Simulation summary

| Crystal | Symmetry | Theory | Density [g/cm³] | Mean distance to the nearest neighbour [Å] | Lattice constant a [Å] | Lattice constant c [Å] | Mean distance from the V site to its 6 nearest neighbours [Å] |
|---|---|---|---|---|---|---|---|
| V₃Ta₂C₅ | P6̄m2 | PBEsol | 9.555 | 2.138 | 2.912 | 13.60 | 2.117 |